1. Cd3Hg3Be5ZnS12 (P31m, no. 157), -3% biaxial strain in the (0001) plane: r2SCAN average electron effective mass 0.20 m0
2. ordered Mg0.5Cd0.5Te (R3m, no. 160), -1% biaxial strain in the (0001) plane: PBEsol average electron effective mass 0.11 m0
3. cubic BaTiO3, +1% uniaxial strain along [001]: PBEsol+U average electron effective mass 0.62 m0 [measured: unstrained BaTiO3 (phase not stated): electron mass 10 m_e (smallest effective mass, slightly oxygen-deficient)]
4. Be2C (Fm-3m), -1.5% uniaxial strain along [111]: TPSS average electron effective mass 0.29 m0
5. Na2BiNbO6 (R-3, no. 148), at 2 GPa: r2SCAN average electron effective mass 0.44 m0
6. MoWTe4 (C2/m), +1.2% uniaxial strain along [010]: LDA (remark: doubtful) average electron effective mass 0.50 m0
7. 2H-WSe2 (P6_3/mmc, no. 194), +1.5% biaxial strain in the (0001) plane, other dimensions held: r2SCAN average electron effective mass 0.54 m0
8. In2GaP3 (I-4m2, no. 119), -3% biaxial strain in the (110) plane, other dimensions held: TASK average electron effective mass 0.26 m0